SiH₂Cl₂* → SiH₂Cl* + Cl*, Co/Si-terminated CoSi(100), 1.3 iPr-amd nm⁻² precoverage, 1.56 nm² cell, iPr-amd: N,N'-diisopropylacetamidinate / harmonic transition-state theory on r2SCAN+rVV10//rev-vdW-DF2 (remark: the same calculation in rev-vdW-DF2 missed its lab check on clean surfaces' barriers; the barrier may be too high, as the path starts above the reactants' lowest state; the slab's lower magnetic state isn't used) / log10(k_rev/s⁻¹) at 300 °C, per site at unit coverages 3.7 / log10 of the unblocked reaction probability per gas-surface encounter at 300 °C (no blocking by the layer) 0.0